Ga2AlN3 [Cmc21], carriers: holes by PBEsol, with HSE06's band energies → μ_h (best axis, full matrix elements) 42 cm2/V·s, weighted hole mobility μ(m*_DOS/m_e)^(3/2) 160 cm2/V·s, hole transport relaxation time τ_h 40 fs, magnitude of the thermoelectric power α for hole doping of 10¹⁸ cm⁻³ within that model 600 uV/K, acoustic-phonon share of the inverse hole mobility 1/μ_h (nearest 5%) 40 %, hole density-of-states effective mass (HSE06 bands) 2.51 m_e
BaCaSn [Pnma] by PBEsol, with HSE06's band energies → μ_h (best axis, full matrix elements) 60 cm2/V·s, magnitude of the thermoelectric power α for hole doping of 10¹⁸ cm⁻³ within that model 520 uV/K, hole density-of-states effective mass (HSE06 bands) 1.59 m_e, μ(m*_DOS/m_0)^(3/2) for electrons 57 cm2/V·s, weighted hole mobility μ(m*_DOS/m_e)^(3/2) 80 cm2/V·s, ambipolar charge-carrier mobility (μ_amb) 68.6 cm2/V·s